DFT results

At the DFT-PBEsol level, W4TiN5 (P-6m2) shows a DOS within ~0.2 eV of E_F of 0.379 states/eV per atom, a G_H of 200.0 GPa, a VRH-averaged elastic modulus E of 510.3 GPa, an elastic constant C11 of 672.8 GPa, an elastic constant C12 of 194.1 GPa and an elastic constant C13 of 233.3 GPa.
According to PBEsol+SOC, CaLaCeZn (I4/mmm) has a DOS within ~0.2 eV of E_F of 3.026 states/eV per atom, a maximum spin magnetic moment on a single atom of 0.711 Bohr magnetons and a magnitude of the largest atomic orbital magnetic moment of 0.667 Bohr magnetons.
According to r2SCAN+SOC, Al₄N₂PAs (P3m1, no. 156) has a DOS within ~0.2 eV of E_F of 0.044 states/eV per atom.
At the HISS level, Zr₃Ti₃CoSe₂ (P-62m, no. 189) shows a DOS within ~0.2 eV of E_F of 0.402 states/eV per atom.
According to BEEF-vdW, ordered Sr₁.₅Ca₀.₅Zn (P4/mmm, no. 123) has a DOS within ~0.2 eV of E_F of 0.879 states/eV per atom.
At the DFT (r2SCAN) level, hexagonal Co₃N ([0001] axis strained uniaxially by -0.75%) shows a DOS within ~0.2 eV of E_F of 0.925 states/eV per atom, a spin polarization around the Fermi energy of -67.60 %, a maximum spin magnetic moment on a single atom of 1.311 Bohr magnetons, a strain energy of 0.314 meV/atom and a uniaxial stress (tension positive) of -1.458 GPa.
According to DFT (r2SCAN), NbSe (P63/mmc) has a DOS within ~0.2 eV of E_F of 0.729 states/eV per atom and an average v_F of 4.990 10⁵ m/s.
According to DFT (LDA), Co₇Al (Fm-3m, no. 225) (+1.5% axial strain along [001] at fixed cross-section) has a DOS within ~0.2 eV of E_F of 1.472 states/eV per atom, a spin polarization around the Fermi energy of -61.13 % and a maximum spin magnetic moment on a single atom of 1.457 Bohr magnetons.
According to r2SCAN+rVV10, NbRh₂ (P6₃/mmc, no. 194) has a DOS within ~0.2 eV of E_F of 0.960 states/eV per atom.
According to PBEsol+D3(BJ), GeO2 (Fm-3m) has a DOS within ~0.2 eV of E_F of 0.089 states/eV per atom.
According to rVV10, ordered Nb₂CSe₀.₅S₀.₅Te (Cm, no. 8) (biaxially strained by +1% in the (100) plane) (remark: doubtful) has a DOS within ~0.2 eV of E_F of 0.205 states/eV per atom.
According to DFT (r2SCAN), VFeBi (P63/mmc) has a DOS within ~0.2 eV of E_F of 1.445 states/eV per atom.
According to DFT (r2SCAN), TiNbTa₄ (F-43m, no. 216) (at the lattice parameters of TiNbCr₄) has a DOS within ~0.2 eV of E_F of 0.817 states/eV per atom.
According to DFT-PBEsol, rutile IrO₂ (biaxially strained by -3.6% in the (110) plane) has a DOS within ~0.2 eV of E_F of 0.441 states/eV per atom, a directionally averaged bare plasma frequency of 3.984 eV, a ρ × λ (directional average) of 11.95 10⁻¹⁶ Ω m², a strain energy of 69.98 meV/atom and a mean biaxial stress (tension positive) of -31.69 GPa.
Experiment gives unstrained MnAl (τ, P4/mmm) an ordered moment of 1.94 μB (for Mn). According to rev-vdW-DF2, tau-MnAl (P4/mmm) (-2.4% biaxial strain in the (110) plane) has a DOS within ~0.2 eV of E_F of 0.571 states/eV per atom, an average v_F of 4.420 10⁵ m/s, a spin polarization around the Fermi energy of -40.55 %, a maximum spin magnetic moment on a single atom of 2.175 Bohr magnetons, a strain energy of 10.66 meV/atom and a mean biaxial stress (tension positive) of -5.521 GPa.
According to DFT (r2SCAN), Ir7Rh2 (P-31m) has a DOS within ~0.2 eV of E_F of 0.961 states/eV per atom.